Calculated properties

Formula  Space group  Case  Functional  Remark  Result
wurtzite AlN  P63mc  Re on Al's site, charge +2, spin 1, about C3v symmetry, nucleus: N with 4 Al at 1.89 to 1.99 Å, 2.84 Å from the atom with the most spin  r2SCAN on HSE06 geometries  -  quadrupolar coupling constant CQ for nitrogen-14 0.81 MHz; N↑ − N↓ in the atom's Voronoi cell -0.004 electrons
GaN  -  Be-Mg pair (Be_Ga–Mg_Ga), charge -1, spin 1/2, about C1 symmetry, nucleus: N with 1 Be at 1.83 Å, 2 Ga at 1.96 to 1.97 Å and 1 Mg at 2.21 Å, with the most spin  r2SCAN on HSE06 geometries  -  quadrupolar coupling constant CQ for nitrogen-14 3.12 MHz; N↑ − N↓ in the atom's Voronoi cell 0.560 electrons
h-BN  P63/mmc  Mg on B's site next to O on N's site, at the measured lattice, charge -1, spin 1/2, about Cs symmetry, nucleus: N with 3 B at 1.44 to 1.51 Å and 1 Mg at 2.29 Å, 1.51 Å from the atom with the most spin  DD-PBE0 on HSE06 geometries  the sign means little, as η is near 1  quadrupolar coupling constant CQ for nitrogen-14 -0.56 MHz